Calculated properties

1. N3≡Ga• dangling bond near the Al2O3/Al0.25Ga0.75N(0001) interface, 0.9 Å into the Al0.25Ga0.75N from interface 1, the Ga face, (0001), of Al0.25Ga0.75N against Al2O3, total charge 0, reaction: among the atoms of Ga-F + H2O, a step that breaks Ga-F, O-Al, Al-F and O-H and forms O-H, Al-O and Al-F: RPBE (remark: one path at one site in one model; the reactants have a lower arrangement; not checked against measurements) E_rel of the initial state (ref. charge-neutral passivated site alone and free H2O) 1.30 eV
2. SiO2/Si(001), Si dangling bond (backed by three Si, a centre of the Pb family) near the interface, 0.9 Å into the Si from interface 1, total charge 0, reaction: Si-Cl + H2O → Si-OH + HCl: HSE06 (remark: one path at one site in one model; not checked against measurements) E_rel of the initial state (ref. charge-neutral passivated site alone and free H2O) 0.04 eV